Simulation summary

We ran r2SCAN and r2SCAN+rVV10 on α-Hg3S2Cl2 and found that its high-frequency dielectric constant ε∞ is 4.93, its ionic dielectric constant is 7.69, its n is 2.22, its refractive index anisotropy (Δn) is 0.000, its sub-bandgap reflectance is 0.144 and its electronic polarisability is 24.2 Å³ per formula unit.
When orthorhombic CoAsS (cobalt arsenide sulfide) (Pca21, orthorhombic) is calculated with HSE06, the high-frequency dielectric constant ε∞ is 14.6, the n is 3.83, the refractive index anisotropy (Δn) is 0.077, the sub-bandgap reflectance is 0.343 and the electronic polarisability is 8.42 Å³ per formula unit.